Al2PSb (P-4m2), +2.4% uniaxial strain parallel to [110] / LDA / calculated band gap 0.5 eV
D022 titanium trialuminide, +2% uniaxial strain parallel to [110] / r2SCAN / density of states within about 0.2 eV of the Fermi level 0.437 states/eV per atom / mean Fermi velocity 4.719 10⁵ m/s / Drude plasma energy (mean over directions) 4.340 eV / resistivity times mean free path, ρλ (mean over directions) 14.13 10⁻¹⁶ Ω m² / energy relative to the unstrained cell 5.172 meV/atom / uniaxial stress, positive in tension 5.161 GPa